Formula & Space group & Functional & E$_f$ [eV/atom] \\
\hline
ZrSn3S4Se4 & C2/m & MACE-MPA-0 (machine-learned potential) & -0.60 \\